Crystal & Space group & Case & Theory & Remark & Result \\
\hline
orthorhombic AlPt$_3$Fe$_2$ & Cmmm, no. 65 & (010) surface, t$_{film}$ = 5.8 Å & HISS & - & net moment 1.20 μB/atom \\
Ti2Sn & P63/mmc & Pb substituting for Ti (11-fold site), 1 in 24 & r2SCAN & - & lattice constant a 4.759 Å; lattice constant c 5.676 Å; mean distance from the doped site to its 11 nearest neighbours 3.005 Å; change in volume per atom 2.247 % \\
hexagonal Rh$_3$Ti$_5$ & P6$_3$/mcm, no. 193 & neutral Ti vacancy (8-fold site), 32-atom simulation cell & optPBE-vdW & - & density of states within about 0.4 eV of the Fermi level 1.231 states/eV per atom \\
orthorhombic Ru$_2$YCP & Cmcm, no. 63 & (100) surface, t$_{film}$ = 7.5 Å & PBEsol & - & work function 4.15 eV \\
hexagonal Cu$_6$Ba$_2$P$_3$ & P-62m, no. 189 & Ca incorporated on the Ba sublattice, 1-in-6 replacement & PBEsol & - & substitution energy 0.11 eV \\
Nb3S5 & P1 & neutral S vacancy (site 5 of 10), 32-atom cell & AM05 & - & theoretical gap between filled and empty levels 0.057 eV \\
hexagonal Hf$_4$C$_3$Ge & P6$_3$/mmc, no. 194 & neutral Hf vacancy (6-fold site), 48-atom simulation cell, with respect to the elemental phases & r²SCAN-L & doubtful: it includes the strain energy of another functional's geometry & defect formation energy 7.61 eV \\
monoclinic AgPd$_8$Fe$_2$ & C2/m, no. 12 & (100) surface, t$_{film}$ = 6.6 Å & r2SCAN & - & density of states within about 0.2 eV of the Fermi level 0.532 states/eV per atom; spin polarisation near the Fermi level -41.29 % \\